{"compound": "BN", "space_group": "F-43m", "system": "Cu on B's site, charge -2, no free-carrier scattering, 1e20 defects/cm³", "method": "r²SCAN + T-matrix and Boltzmann transport", "remark": "this method missed its lab check on dopants that give free carriers; the defect's scattering is probably a little low", "lattice thermal conductivity at 200 K [W/(m K)]": 509, "lattice thermal conductivity at 400 K [W/(m K)]": 289, "lattice thermal conductivity at 600 K [W/(m K)]": 241}
{"compound": "HCOO adsorbed on Mo(111)", "system": "in-plane cell area 1.2 nm²", "method": "r²SCAN+rVV10//rev-vdW-DF2", "mean formation energy per adsorbate (0.8 per nm², against H2O(g), CH4(g) and H2(g)) [eV]": -0.23, "mean formation energy per adsorbate (2.5 per nm², against H2O(g), CH4(g) and H2(g)) [eV]": -0.30, "mean formation energy per adsorbate (5.0 per nm², against H2O(g), CH4(g) and H2(g)) [eV]": -0.30, "mean formation energy per adsorbate (5.8 per nm², against H2O(g), CH4(g) and H2(g)) [eV]": -0.26, "mean formation energy per adsorbate (7.5 per nm², against H2O(g), CH4(g) and H2(g)) [eV]": 0.09, "mean formation energy per adsorbate (8.3 per nm², against H2O(g), CH4(g) and H2(g)) [eV]": 0.36}
{"compound": "phosphorus–xenon neutral-atom pair in isolation", "system": "lowest-lying state found, measured from the free-atom dissociation limit", "method": "scalar-relativistic Hartree-Fock", "remark": "not checked against measurements", "interaction energy (0.25 Å apart) [eV]": 8511.4, "interaction energy (0.3 Å apart) [eV]": 5686.1, "interaction energy (0.35 Å apart) [eV]": 3890.5, "interaction energy (0.4 Å apart) [eV]": 2735.2, "interaction energy (0.45 Å apart) [eV]": 1990.8, "interaction energy (0.5 Å apart) [eV]": 1496.2}
{"compound": "first intermediate in the aqueous cleavage of the Hf-O bond of Hf(OH)3-OTi(OH)3 (a cluster model of doped or mixed HfO2) by HF2⁻", "system": "3 further explicit waters, etchant at 1 mol/L, a path on which the metal first binds the new group; at this point: with the bond whole and a new group other than water on the metal", "method": "ωB97M-V/SMD//B3LYP-D4", "Hf-O Wiberg bond order (bond to the leaving group)": 0.58, "intrinsic atomic orbital charge on the central Hf [e]": 1.73, "intrinsic atomic orbital charge on the leaving O [e]": -0.78, "Hf-F Wiberg bond order (new bond)": 0.66}
{"compound": "amorphous HfO2 film surface with an areal OH density of 6.7/nm²", "system": "reaction O-H* + HfCl4 → O-HfCl3* + HCl at a full inhibitor layer of butylphosphonic acid (bound by BuPO3H2 + OH* → PC4H10O3* + H2O; 3.3 per nm²), A = 1.19 nm² per cell", "method": "r²SCAN+rVV10", "remark": "one patch of a glass that a learned potential made", "reacting H-Cl distance at the transition state [Å]": 1.31, "reacting Hf-O distance at the transition state [Å]": 2.05, "reacting O-H distance at the transition state [Å]": 1.87, "reacting Hf-Cl distance at the transition state [Å]": 2.81}
{"compound": "Al/Ir-terminated IrAl(110) with one Ir atom 0.3 Å below the surface replaced by F", "system": "F moves off-site on relaxation", "method": "r²SCAN+rVV10 on rescaled rev-vdW-DF2 geometries", "remark": "the same calculation in rev-vdW-DF2 missed its lab check on pure metals", "substitution energy (F taken from gaseous HF minus ½ H2, Ir returned to solid Ir) [eV]": 0.00, "segregation energy (from the like site 4.4 Å deep, negative if this site is favored) [eV]": -3.01}
{"compound": "a free-standing (001) film of 6 cation layers cut from polar orthorhombic (Pca21) ZrO2", "system": "polar axis c, at -3% biaxial strain, with 1 × (OH⁻ added on the positive face and H⁺ added on the negative face) per 25 Å² cell", "method": "PBEsol on r²SCAN+rVV10 geometries", "remark": "not checked against measurements; rough, as the bare film leaves this phase", "energy change from the bare film (per pair of charges put on the faces, taking up H2O, negative if favorable) [eV]": -0.445}
{"compound": "amorphous Si3N4 with 4.3 NH2 and 4.3 NH per nm²", "system": "tricarbonyl(cycloheptatriene)molybdenum adsorbed on a full inhibitor layer of acetylacetone (enol) (bound by Hacac + NH2* → C5H7O2* + NH3; 3.4 per nm²), 1.16 nm² cell, gas at 10 Pa", "method": "transition-state theory on r²SCAN+rVV10", "remark": "not checked against measurements; one patch of a glass that a learned potential made; the slab has a lower form; with estimated vibrations", "log10 of the equilibrium fractional coverage by the intact molecule, ignoring reactions (250 °C)": -8.6}
{"compound": "AlCl2(ads) on Al-terminated CuAl2(001), θ phase", "method": "RPBE//rev-vdW-DF2", "remark": "the same calculation in rev-vdW-DF2 missed its lab check", "formation energy (against Al(s), HCl(g) and H2(g)) [eV]": -2.64}
{"compound": "Ga2O3 in the amorphous phase", "system": "O atom (neighbours Ga at 1.85 Å (which has 4 O), Ga at 1.86 Å (4 O), Ga at 1.88 Å (4 O)), melt-quench model no. 2, without defects, 1 eV smearing, energy calibration from the experimental ZnO peak position", "method": "r²SCAN with a full core hole", "remark": "not checked against measurements; a learned potential made the glass", "peak cross-section of the O K-edge absorption (1st of 3 peaks) [Mb]": 1.27, "peak cross-section of the O K-edge absorption (2nd of 3 peaks) [Mb]": 0.82, "peak cross-section of the O K-edge absorption (3rd of 3 peaks) [Mb]": 0.83}
{"compound": "clean α-Al2O3(0001) surface", "system": "surface Al atom (bonded to 3 O, and to O of the adsorbate; 0.4 Å above the adsorbate-free surface's top heavy atom) beside reacted HCOOH (split into CHO2 (on Al) and H (on O)), surface coverage 0.73 nm⁻²", "method": "PBEsol ΔSCF on r²SCAN+rVV10 geometries", "remark": "its calibration, in a metal, may not carry over; other products may be lower", "core-level Al 2p3/2 binding energy (from the vacuum level of the adsorbate-free surface, calibrated to one measured line) [eV]": 78.02}
{"compound": "a-InGaZnO4 (cooling rate 3 K/ps)", "system": "Ga atom (bonded to 6 O; 3.91 Å from the defect) at an O vacancy (charge +2; the missing O was bonded to 1 In, 1 Ga and 1 Zn; nearest metals Ga at 2.2 Å, In at 2.3 Å, Zn at 2.3 Å, Zn at 2.7 Å and Zn at 3.2 Å)", "method": "HSE06 on r²SCAN geometries", "remark": "such values missed their lab check; a learned potential made the glass", "quadrupole coupling C_Q of ⁷¹Ga [MHz]": 9.2}